Task: estimate the HSE03+SOC result for ReSeTe (F$\bar{4}$3m, No. 216).
Answer: calculated E$_g$ 0.36 eV

Task: estimate the r2SCAN result for the W$_7$Ag (100) surface (Cmmm, No. 65) (6.3 Å thin film).
Answer: calculated E$_g$ 0.00 eV

Task: estimate the PBEsol result for a neutral missing In atom in Rh$_2$ZnIn$_2$ (P4/mbm, No. 127) (30-atom simulation cell).
Answer: density of electronic states g(E) within roughly 0.4 eV on either side of the Fermi level 0.361 states/eV per atom

Task: estimate the r2SCAN result for TaRuCo$_2$ (I4/mmm, No. 139) (remark: without LO-TO splitting).
Answer: highest-frequency Γ mode without LO–TO splitting 246 cm⁻¹

Task: estimate the WC result for Ti$_2$CuAl$_3$ (P3m1, No. 156).
Answer: density of electronic states g(E) within roughly 0.4 eV on either side of the Fermi level 0.712 states/eV per atom

Task: estimate the mBEEF result for PdNi6 (R-3m).
Answer: magnetic moment 0.69 μB per atom

Q: What does PBEsol give for PdPbF$_6$ (R$\bar{3}$m, No. 166)?
A: The bulk modulus B is 62 GPa.

Task: estimate the rev-vdW-DF2 result for TaS3 (P21/m).
Answer: density of electronic states g(E) within roughly 0.4 eV on either side of the Fermi level 0.170 states/eV per atom